DFT results

| Crystal | Space group | Case | Functional | Remark | Result |
|---|---|---|---|---|---|
| ordered Ga0.75Al0.25N | No. 215 | (001)-plane biaxial strain: +0.8% | r2SCAN | - | energy relative to the unstrained structure 1.124 meV/atom; average in-plane stress (σ_xx + σ_yy)/2 (tensile > 0) 2.103 GPa |
| Mg4RhCu | No. 97 | - | HSE06 | - | enthalpy of formation -0.35 eV/atom |
| Ag2CuSi | No. 123 | - | MACE-MPA-0 (machine-learned potential) | doubtful: the cell is unstable against strain in DFT | elastic constant C11 85.48 GPa; elastic constant C12 102.9 GPa; elastic constant C13 78.07 GPa; elastic constant C33 147.5 GPa; elastic constant C44 31.46 GPa |
| Ag2MgSnS3Se | No. 8 | - | r²SCAN0 | - | cell volume per atom 24.5 Å³/atom |
| CaMoB4 | No. 191 | - | r2SCAN | - | ρ_calc 4.949 g/cc; average nearest-neighbor distance 2.033 angstrom; lattice parameter along the a axis 3.062 angstrom; c 7.407 angstrom; avg. NN distance at the Mo site (12 neighbors) 2.415 angstrom |
| Ti3AlC | No. 221 | - | r²SCAN+rVV10 | - | calculated energy band gap 0.00 eV |
| SrPt2B2N | No. 139 | P = 5 GPa | mBEEF | - | density of states N(E) averaged over approximately E_F ± 0.2 eV 0.228 states/eV per atom |
| w-boron nitride | - | -2.4% uniaxial strain parallel to [1-100] | PBEsol | - | energy relative to the unstrained structure 10.26 meV/atom; tension-positive uniaxial stress -23.39 GPa |